1. MoFe (Pm-3m, no. 221): MACE-MPA-0 (machine-learned potential) Hill shear modulus 35.21 GPa, Young's modulus (Voigt–Reuss–Hill average) 99.63 GPa, C11 201.9 GPa, C12 191.8 GPa, C44 94.33 GPa, Hill-averaged Poisson ratio 0.415